With HSE, we obtain for a pair made of a Zr substitutional on Hf and a Ti substitutional on Hf in baddeleyite-type HfO2 (charge -1, spin 1/2, about C1 symmetry, nucleus: Hf with 7 O at 2.05 to 2.25 Å, 3.41 Å from the atom with the most spin) (remark: hardly checked against measurements for such a metal; the isotropic part lacks core polarization) a Hf-177 isotropic HFCC of 7.26 MHz and a ¹⁷⁷Hf anisotropic hyperfine parameter b (A∥ = a + 2b) of 0.18 MHz.